3R-tungsten(IV) sulfide by r2SCAN+D4 => shear modulus of elasticity 40 GPa, modulus of elasticity in tension 98 GPa [expt.: WS2 (P63/mmc): Young's modulus = 302.4 GPa (monolayer)]
beta-iron tetraphosphide by r2SCAN => shear modulus of elasticity 126 GPa, modulus of elasticity in tension 294 GPa